Q: What does TM give for tetragonal Mn2Au3 [I4/mmm] (+3% biaxial strain in (001), no Poisson relaxation)?
A: The calculated energy gap is 0.0 eV.

Task: estimate the DFT-PBEsol result for orthorhombic BaPdSn2 [Cmcm].
Answer: calculated energy gap 0.0 eV

Task: estimate the DFT-r2SCAN result for rhombohedral SnSiO3 [R3m].
Answer: calculated energy gap 1.1 eV

Task: estimate the MS-PBEl result for tetragonal ZrScCu [P4/nmm].
Answer: calculated energy gap 0.0 eV

Q: What does DFT-HSE06 give for triclinic Zr3TiTa6Si8 [P1]?
A: The calculated energy gap is 0.0 eV.

Task: estimate the MS0 result for monoclinic GeH2Br2 [C2/m].
Answer: calculated energy gap 2.7 eV

Task: estimate the rev-vdW-DF2 result for Bi2WO6 [Aea2].
Answer: calculated energy gap 2.4 eV

Task: estimate the DD-r2SCANH result for tetragonal SrWO4 [I41/amd] (constrained to the BaWO4 lattice).
Answer: calculated energy gap 8.1 eV

Q: What does HSEsol give for orthorhombic ScTiNb2Si2 [Ima2]?
A: The calculated energy gap is 0.0 eV.

Q: What does DFT (LDA) give for Ag2TlNbO4 [I-42m]?
A: The calculated energy gap is 1.7 eV.

Task: estimate the DFT-r2SCAN result for monoclinic La2Sc4Bi2S [Cm].
Answer: calculated energy gap 0.0 eV

Q: What does DFT-HSE06 give for Ga2SSe2 [C2/m]?
A: The calculated energy gap is 1.0 eV.